At the DFT-r2SCAN level, IrRh5Ti2 [Amm2, No. 38] shows an average interband contribution to Im(ε) in the 800–2500 nm range of 40.
At the DFT-r2SCAN level, Ru2ThB2 [Fddd, No. 70] shows an average interband contribution to Im(ε) in the 800–2500 nm range of 19.
According to DFT-r2SCAN, AlMnV [P4/nmm, No. 129] has an average interband contribution to Im(ε) in the 800–2500 nm range of 30.
According to DFT-r2SCAN, BiGaPd6Ba2 [C2/m, No. 12] has an average interband contribution to Im(ε) in the 800–2500 nm range of 26.
According to r2SCAN+rVV10, La3SbN [P63/mmc, No. 194] has an average interband contribution to Im(ε) in the 800–2500 nm range of 27.
According to DFT-r2SCAN, Cu3Pd2Ca [P6/mmm, No. 191] has an average interband contribution to Im(ε) in the 800–2500 nm range of 31.
According to DFT-r2SCAN, Rh4Ge3Sb [Pm, No. 6] has an average interband contribution to Im(ε) in the 800–2500 nm range of 12.
At the DFT-r2SCAN level, Mg3HfPt12 [P4/mmm] shows an average interband contribution to Im(ε) in the 800–2500 nm range of 38.
At the DFT-r2SCAN level, SnIrP [P21/c, No. 14] shows an average interband contribution to Im(ε) in the 800–2500 nm range of 33.
According to DFT-r2SCAN, Al3CuY3Ge2 [P-62m, No. 189] has an average interband contribution to Im(ε) in the 800–2500 nm range of 22.
According to DFT-r2SCAN, Rh4IrAl5 [P4/mmm] has an average interband contribution to Im(ε) in the 800–2500 nm range of 21.
According to DFT-r2SCAN, Ca6SbO8 [Fm-3m] has an average interband contribution to Im(ε) in the 800–2500 nm range of 0.00.
At the DFT-r2SCAN level, Co5Ti4Sc [P4/mmm, No. 123] shows an average interband contribution to Im(ε) in the 800–2500 nm range of 15.
At the DFT-r2SCAN level, Zr3CP [Cmcm] shows an average interband contribution to Im(ε) in the 800–2500 nm range of 29.
At the DFT-r2SCAN level, Pd2InGa2 [P-3m1] shows an average interband contribution to Im(ε) in the 800–2500 nm range of 17.
According to DFT-r2SCAN, Sn4Ir4Y3 [Immm, No. 71] has an average interband contribution to Im(ε) in the 800–2500 nm range of 32.